Computed values

With DD-PBE0 on HSE06 geometries, we obtain for Co on Ti's site in tetragonal SrTiO3 [I4/mcm] (charge -1, spin 2, about C1 symmetry, nucleus: Co with 6 O at 1.85 to 2.03 Å, part of the defect and with the most spin) (remark: transition-metal guests' couplings missed their lab check; the ground state is unsure; some of the distortion may be the host's own; the orbital term is left out, and may be large) an isotropic hyperfine coupling constant of ⁵⁹Co of -150 MHz and an anisotropic ⁵⁹Co hyperfine parameter b (A∥ = a + 2b) of 44.7 MHz.